1. K2O2Pd (Cmc2_1, No. 36), Vac_Pd^0 defect, 30 atoms per supercell: r2SCAN+D3(BJ) total spin moment per cell 2 μ_B, highest spin moment of any atom 0.352 μ_B
2. Ge2Si3 (I-4m2), Sn substituting for Si (site 2 of 3), 1 in 18: WC (remark: doubtful: it includes the strain energy of another functional's geometry) substitutional energy 0.43 eV
3. C2Hf3N3Ti2 (Imm2, No. 44): HSE (remark: doubtful: it includes the strain energy of another functional's geometry) formation energy from the elements -1.51 eV/atom
4. (100) HfPTe surface (Immm, No. 71), thickness t = 10.8 Å: HSEsol EA 4.43 eV
5. BaCo2S3 (Cmcm): r²SCAN DOS within ~0.4 eV of EF 0.491 states/eV per atom, spin polarization near the Fermi level -54.38 %, highest spin moment of any atom 2.304 μ_B
6. ordered AlAs0.125P0.375Sb0.5 (R-3m, No. 166): PET-MAD-S 1.6 (machine-learned potential) K0 78 GPa
7. BFe4Lu (P6/mmm, No. 191), Vac_Lu^0 defect (20-fold site), 36 atoms per supercell: v2-sregTM DOS within ~0.4 eV of EF 0.708 states/eV per atom, spin polarization near the Fermi level -30.38 %, total spin moment per cell 48.02 μ_B, highest spin moment of any atom 2.582 μ_B
8. TaW2Mo2 (R-3m), Ti substituting for W, 1 in 14: r²SCAN substitutional energy -0.29 eV
9. ordered CsAl0.5Ga0.5C2O6 (P-1, No. 2): OFR2 (remark: doubtful: it includes the strain energy of another functional's geometry) excess enthalpy over a mechanical mixture of R-3 CsAlC2O6 and R-3 CsGaC2O6 0.876 meV atom⁻¹
10. Bi2Ti2O7 (C2/m), (110) surface, 5.6 Å film: GGA-PBEsol computed smallest direct gap 2.582 eV [observed: bulk Bi2Ti2O7 (Fd-3m): band gap = 3.0 eV]
11. (001) Mo2Nb2Si10Ta surface (Fmmm, No. 69), thickness t = 11.4 Å: GGA-PBEsol DOS within ~0.2 eV of EF 0.523 states/eV per atom
12. (10-10) PtRu4 surface (P6_3/mmc, No. 194), thickness t = 4.7 Å: HSE (remark: doubtful: it includes the strain energy of another functional's geometry) surface energy 2.68 J/m2
13. (10-10) Cu4InMn surface (P6_3mc, No. 186), thickness t = 12.7 Å: HSE12 DOS within ~0.2 eV of EF 0.250 states/eV per atom, spin polarization near the Fermi level 0.99 %
14. (11-20) ordered Sr0.5Ca0.5AuZn surface (P-3m1, No. 164), thickness t = 9.0 Å: GGA-PBEsol workfunction 3.26 eV
15. I6Li2Te (R-3, No. 148), freestanding sheet, 1 ML: HSE06+D3 computed bandgap energy 2.87 eV
16. Ge2Ni3Pt3Si4 (Pmm2, No. 25), As_Si defect (site 3 of 4), substitution level 1/16: BEEF-vdW DOS within ~0.4 eV of EF 0.320 states/eV per atom